DFT results

* Ruddlesden–Popper Ti2Sr3O7 (#139): r2SCAN formation energy from the elements -3.40 eV atom⁻¹
* WC-type TaAs: r2SCAN formation energy from the elements -0.64 eV atom⁻¹